DFT results

bismuth thiochloride [Pnma]
functional: r2SCAN+rVV10
energy separation ΔE to the next valence band: 0.00 eV

Ca(OH)F [Pmn21]
functional: r2SCAN meta-GGA
energy separation ΔE to the next valence band: 0.06 eV

RbNaCdSe2 [P3m1]
functional: r2SCAN+rVV10
energy separation ΔE to the next valence band: 0.00 eV

C4H16Br6N2Sn [Pnnm]
functional: r2SCAN+rVV10
energy separation ΔE to the next valence band: 0.00 eV

KNa3F4 [Cmmm]
functional: r2SCAN meta-GGA
energy separation ΔE to the next valence band: 0.01 eV

monoclinic tungstia [P21/c]
functional: r2SCAN meta-GGA
energy separation ΔE to the next valence band: 0.00 eV

Ru2As3P [Pm]
functional: r2SCAN meta-GGA
energy separation ΔE to the next valence band: 0.16 eV

K4P4O8N4H4·4H2O [P21/c]
functional: r2SCAN meta-GGA
energy separation ΔE to the next valence band: 0.00 eV